Calculated properties

Calculations on N diffusion along the Σ11 (113)[1-10] symmetric tilt grain boundary in fcc Cu with DFT (r2SCAN) (remark: this method missed its lab check) yield an energy of substitutional N relative to the lowest-energy N configuration there of 0.75 eV and a ΔE(N_i) relative to the most stable N state there of 0.00 eV.